Computed values

## cubic indium oxide, Li_i, q = +1, defect density 1×10²⁰ cm⁻³, RTA at 300 K, without phonon-carrier scattering
PBEsol (partly with r²SCAN force constants) + T-matrix and Boltzmann transport results
remark: the same calculation in r2SCAN missed its lab check on dopants that give free carriers; the defect's scattering is probably a little low
phonon frequency f_50 at 50% of the accumulated κ_ph: 1.5 THz
phonon mean free path Λ corresponding to a normalized cumulative thermal conductivity of 50%: 130 nm

## α-cristobalite SiO2(101) with 4.9 Q³ silanols/nm², C atom (in a molecule with no bond to the surface; bonded to H, 2 C and Ru; C-C 1.44 to 1.52 Å, C-Ru 2.16 Å; one of 4 alike) of intact adsorbed (benzene)(1,3-cyclohexadiene)ruthenium, at a coverage of 0.61/nm²
PBEsol ΔSCF on r²SCAN+rVV10 geometries results
remark: its lab check passed, but had no case like this
C 1s XPS binding energy referred to the vacuum level of the surface before adsorption and calibrated to a single measured peak: 289.56 eV

## the reaction TiBr4* + H* → TiBr3* + HBr* on Si-terminated TiSi(210) (axes b < c < a)
harmonic transition-state theory on rev-vdW-DF2 results
remark: this method missed its lab check on barriers; the barrier may be too low, as DFT didn't follow the whole path
base-10 logarithm of the per-site forward rate constant in s⁻¹ at 200 °C and unit coverages: -5.8
base-10 logarithm of the per-site forward rate constant in s⁻¹ at 300 °C and unit coverages: -2.5
base-10 logarithm of the per-site forward rate constant in s⁻¹ at 400 °C and unit coverages: -0.1
log10 of the backward rate constant in site⁻¹ s⁻¹ at 300 °C and unit coverages: 5.4

## the gas-phase dissociative electron attachment e⁻ + RhMe(CO)4 → Rh(CO)4 + CH3⁻
PBE0-D3(BJ)//ωB97X-D3(BJ) results
remark: not checked against measurements
thermochemical threshold at 0 K: 1.98 eV

## wurtzite CoO(0001) with 5.7 bridging OH per nm² (a model of cobalt's native oxide), reaction [C6H6N]* + Ru(EtCp)2 → EtCp* + [C6H6N]Ru(EtCp) (Ru(EtCp)2 = bis(ethylcyclopentadienyl)ruthenium) at a full inhibitor layer of aniline (bound by aniline + OH* → C6H6N* + H2O; 3.6 per nm²), less one molecule per cell,, 1.40 nm² cell, gas at 10 Pa
transition-state theory on optB88-vdW//r²SCAN+rVV10 results
remark: not checked against measurements; from a constrained structure, not a true saddle; this method nearly closes the oxide's gap; with estimated vibrations
log10 of the rate constant from the adsorbed state in s⁻¹ at 250 °C: -16.5

## Si-terminated PtSi(011) slab with Ti substituted at one Si site 3.1 Å below the surface, b < a < c setting
RPBE on rescaled rev-vdW-DF2 geometries results
remark: the same calculation in rev-vdW-DF2 missed its lab check on pure metals
substitution energy of Ti for Si relative to bulk Ti and bulk Si: -0.01 eV
energy of segregation from the corresponding site 5.1 Å deep to this site (negative if favorable): -0.27 eV

## boron at the coincidence-lattice interface of molybdenum (110) with the titanium-terminated (111) face of TiN, most favorable segregation site, 1 solute per 0.98 nm², supercell with 14:13 surface cells, rotation angle 0.8°, in-plane strains in TiN of 0.2% and -2.7%
DFT (r2SCAN) results
remark: an idealized interface, with no sites tried inside the TiN
shortest B–Mo interatomic distance involving the solute: 2.04 Å
shortest B–Ti interatomic distance involving the solute: 2.11 Å
Bader charge on the B solute atom: -1.46 e
Hirshfeld-projected local moment on the B impurity atom: 0.00 μ_B
V_Voronoi of the B solute: 10.2 Å³

## O₂Si≡Si• centre near the SiO2/Si(001) interface, model 2, 0.9 Å into the amorphous SiO2 from interface 1, total charge 0, reaction: Si• + H2 → Si-H + H
hybrid DFT (HSE06) results
remark: one path at one site in one model; an end point may not be fully relaxed; this method missed its lab check
E_IS − E(DB⁰) − E(H2, gas): 0.00 eV
transition-state energy relative to the isolated neutral dangling bond and gas-phase H2: 0.87 eV
E_FS relative to neutral DB + H2(g): 0.82 eV
total-energy change from separated reactants to separated products: 0.80 eV

## In-Ga-O in the amorphous phase (In:Ga at. ratio 1:2), In atom (with a share of the trapped electrons; neighbours O at 2.21, 2.28, 2.32 and 2.48 Å; nearest metal Ga at 2.95 Å; 1.77 Å from the defect) at an O vacancy (charge 0; the missing O was bonded to 2 In and 2 Ga; nearest metals Ga at 1.8 Å, In at 1.8 Å, Ga at 2.2 Å, In at 2.8 Å and Ga at 3.5 Å)
r²SCAN ΔSCF results
remark: not checked against measurements; a learned potential made the glass; includes a lasting rearrangement of the glass
ΔBE(In 3d) relative to the In mean in the defect-free film: -0.72 eV

## amorphous In-Ga-Zn-O (In:Ga:Zn = 1:3:6), Zn atom (bonded to 5 O at 1.95 to 2.23 Å), non-defective cell, melt-quench realization 2
LAK on r²SCAN geometries results
remark: such values missed their lab check; a learned potential made the glass
C_Q(⁶⁷Zn): 15.4 MHz

## H2O* → OH* + H* on the Mo/Si-terminated (110) surface of tetragonal MoSi2
rev-vdW-DF2 results
remark: not checked against measurements
reaction energy E_rxn, non-interacting separate adsorbates: -0.37 eV

## amorphous In-Ga-Zn oxide (In:Ga:Zn = 4:2:3), O atom (bonded to 2 In and 2 Ga; 3.22 Å from the defect) at an O vacancy (charge 0; the missing O was bonded to 2 In and 1 Ga; nearest metals Ga at 1.4 Å, In at 1.8 Å, In at 2.3 Å, Zn at 2.7 Å and Zn at 3.4 Å)
DFT (r2SCAN) results
remark: not checked against measurements; a learned potential made the glass; with the core hole its sign may differ
O 1s BE shift (initial state only) vs. mean O BE of the defect-free film: 0.34 eV
initial-state ΔBE(O 1s) vs. the same atom without the defect: -0.26 eV

## aqueous conversion of [Cr(HPO4)(H2O)5]⁺ (octahedral, quartet, ligand bound by 1 phosphoryl O, protonated at phosphoryl O) to [Cr(H2PO4)(OH)(H2O)4]⁺ (octahedral, quartet, ligand bound by 1 phosphoryl O, protonated at phosphoryl O ×2), balanced by liquid water; ligand, in any protonation state: phosphate
PBE0-D3(BJ)/SMD//B3LYP-D4 with no outer waters results
remark: not checked against measurements
standard Gibbs free energy change at 25 °C: -2.0 kJ mol⁻¹

## Si(100)-p(2×2) (clean, buckled dimers), surface Si atom (bonded to 3 Si, and to O of the adsorbate; 0.4 Å below the adsorbate-free surface's top heavy atom) beside intact adsorbed HCHO, at a coverage of 0.85/nm²
PBEsol ΔSCF on r²SCAN+rVV10 geometries results
Si 2p3/2 XPS binding energy referred to the vacuum level of the surface before adsorption and calibrated to a single measured peak: 104.91 eV
ΔBE(Si 2p3/2) vs. the substrate peak: 0.57 eV

## the gas-phase dissociative ionization e⁻ + CH2=CMeCOOMe → CH3C(CH2)CO + OCH3⁺ (rearranged) + 2 e⁻, parent molecule: methyl methacrylate
ωB97M-V//ωB97X-D3(BJ) results
thermochemical threshold at 0 K: 11.33 eV

## wurtzite GaN in P63mc, Re on Ga's site, net spin 2 μB at charge +2 and 1 μB at charge +1
DFT (r2SCAN) results
remark: such values missed their lab check
structural relaxation energy of the q = +2 state from the atomic positions of the q = +1 state: 0.54 eV
S (q = +2, from the q = +1 geometry): 16
accepting-mode phonon energy ħΩ for charge state +2, along the +2/+1 configuration coordinate: 28 meV
structural relaxation energy of the q = +1 state from the atomic positions of the q = +2 state: 0.49 eV
S (q = +1, from the q = +2 geometry): 14
accepting-mode phonon energy ħΩ for charge state +1, along the +2/+1 configuration coordinate: 27 meV

## a-SiCN:H with 21 at.% H (modeled as Si46N32C26H28), reaction Si-N + NH3 → Si-NH2 + H-N of one molecule with one Si-N bond, cleavage of one 1.84 Å bond selected for a low-lying TS, attacked Si coordinated to 1 N and 3 C, departing N to 3 Si at 84° and 132° relative to the cleaved bond
r²SCAN+rVV10 results
remark: not checked against measurements; the glass is a bond-switching model; this glass's gap and easiest reactions may be those of defects
energy of the pre-reaction complex relative to the gas-phase molecule and the bare glass: -0.36 eV

## clean α-Al2O3(0001), reaction Al* + CH3OH(g) → Al(OCH3)* + H* (on O) at a top Al atom (originally bonded to 3 O), surface unit cell of 1.37 nm²
RPBE//r²SCAN+rVV10 results
remark: not checked against measurements
reaction energy ΔE for taking up the ligand: -1.28 eV

## adsorbate-free W(110) against non-crystalline Si3N4 with 4.3 NH2 and 4.3 NH per square nanometre, initial uptake of bis(cyclopentadienyl)dimethylhafnium after the inhibitor aniline (100 Pa; a layer with a one-molecule gap in each cell wherever it stays), precursor pressure of 10 Pa
transition-state theory on rev-vdW-DF2//r²SCAN+rVV10 (no better than guessing on published processes) results
remark: this method missed its lab check on sticking probabilities; first steps on ideal surfaces, not a film's selectivity; one patch of a glass that a learned potential made; the limits are for a further step that takes 1 s or no time; the slab has a lower form; this approach missed its lab check on selectivity; uptake on W(110) is rough
lower bound on log10(r_uptake on W(110) / r_uptake on Si3N4) at 150 °C: 2.1
lower bound on log10(r_uptake on W(110) / r_uptake on Si3N4) at 250 °C: -0.9
lower bound on log10(r_uptake on W(110) / r_uptake on Si3N4) at 350 °C: -2.9
upper bound on log10 of the uptake-rate ratio, W(110) to Si3N4, at 150 °C: 9.5
upper bound on log10 of the uptake-rate ratio, W(110) to Si3N4, at 250 °C: 9.0
upper bound on log10 of the uptake-rate ratio, W(110) to Si3N4, at 350 °C: 8.7

## gas-phase reaction CoF2 + H2 → CoHF + HF
PBE0-D3(BJ) results
remark: not checked against measurements; the saddle lies below the separated products; oxidative addition wasn't searched
Δ‡H (one step, 298 K, from separated reactants): 82.8 kJ mol⁻¹
S(TS) − ΣS(separated reactants) at 298 K and 1 bar, one step: -88 J/(mol K)

## In-Ga-O in the amorphous phase (In:Ga at. ratio 3:1), In atom (neighbours O at 2.13, 2.16, 2.17, 2.19 and 2.34 Å; H at 1.89 Å; nearest metal Ga at 3.24 Å; 1.89 Å from the defect) at interstitial H (charge -1; as H on metal; nearest metals In at 1.9 Å, In at 2.0 Å, Ga at 2.8 Å, Ga at 3.2 Å and In at 3.4 Å)
HSE06 ΔSCF on r²SCAN geometries results
remark: not checked against measurements; a learned potential made the glass; usually not the lowest form at this charge; without the cell's charged background, about 0.2 eV higher per unit of positive charge
ΔBE(In 3d) relative to the In mean in the defect-free film: -0.54 eV

## TiN(100) surface, no adsorbates or surface termination groups, reaction RuCp2 → Ru(C5H5)* + C5H5* (dissociative adsorption), surface cell area 1.16 nm²
r²SCAN+rVV10 results
remark: this method missed its lab check on barriers; a barrierless path may exist; a higher saddle may lie on the way; the saddle covers only a later part of the step
relative energy of the transition state (zero = separated reactants): 0.09 eV
backward reaction barrier: 0.34 eV

## InGaZnO4 quenched into the amorphous state at 270 K ps⁻¹, O atom (bonded to 1 In and 2 Ga; 2.70 Å from the defect) at interstitial H (charge -1; as H on metal; nearest metals Ga at 1.7 Å, Ga at 1.8 Å, Ga at 2.5 Å, In at 2.8 Å and Ga at 3.2 Å)
HSE06 on r²SCAN geometries results
remark: such values missed their lab check; a learned potential made the glass; usually not the lowest form at this charge; includes a lasting rearrangement of the glass
¹⁷O quadrupolar coupling constant C_Q: 5.52 MHz

## wurtzite Ga0.75Sc0.25N with Lu on 4.17% of the cation sites, stress-free, one quasi-random Ga34Sc12Lu2N48 cell
DFT (LDA) results
remark: the same calculation in HSE06 missed its lab check
calculated band gap E_g (counting any defect levels): 2.58 eV